SnCoFeMn [F-43m]
functional: PET-OMat-S (machine-learned potential)
remark: without LO-TO splitting
highest phonon wavenumber at q = 0 (without LO–TO splitting): 248 cm^-1